DFT results

Cu2HgSiTe2Se2 (C2), interstitial Li
functional: the study of a defect (r2SCAN+rVV10, against HSE06's band edges)
defect formation energy E_f (EF at midgap, most favorable chemical potentials): 0.88 eV
midgap interstitial formation energy E_form relative to the elemental phase: -1.06 eV

polarite (Pd2PbBi), element: Pd
functional: r²SCAN
mean Pd 3d5/2 core-level shift due to screening: 0.72 eV

RbCO2N4 (C2/c)
functional: r2SCAN+rVV10
magnetization M: 0.00 Bohr magnetons per atom

AuScO2 (P6_3/mmc, no. 194)
functional: HSE06
calculated E_gap: 3.01 eV